monoclinic Lu2O3 (C2/m, #12), (20-1) surface plane
functional: r²SCAN
energy of adsorption of NH3 at a metal or metalloid ion site: -0.83 eV

wurtzite CdO, (10-10) surface plane, on: cation
functional: r²SCAN
remark: with the NH3 split
energy of adsorption of NH3 at a metal or metalloid ion site: -1.10 eV

CaGeB2O6 (C2/c, #15), (001) surface plane
functional: r²SCAN
remark: with the NH3 split
energy of adsorption of NH3 at a metal or metalloid ion site: -1.23 eV

MoTeO6 (C2/c, #15), (110) surface plane, on: cation
functional: r2SCAN+U
energy of adsorption of NH3 at a metal or metalloid ion site: -1.75 eV

Ce8Pt2ZrO20 (P1), (310) surface, on: cation
functional: r2SCAN+U
energy of adsorption of NH3 at a metal or metalloid ion site: -2.30 eV

Li2GaRhTi2O8 (P4_32_12, #96), (100) surface plane
functional: r²SCAN
energy of adsorption of NH3 at a metal or metalloid ion site: -1.66 eV

HgMoO4 (P-1, #2), (101) surface plane
functional: r2SCAN+U
energy of adsorption of NH3 at a metal or metalloid ion site: -0.79 eV

ramsdellite-type TiO2, (110) surface plane, on: cation
functional: r2SCAN+U
energy of adsorption of NH3 at a metal or metalloid ion site: -1.58 eV